compound, symmetry, theory, formation energy per atom [eV atom⁻¹]
PrTbTe₂, "R-3m, rhombohedral", r²SCAN+rVV10, -1.64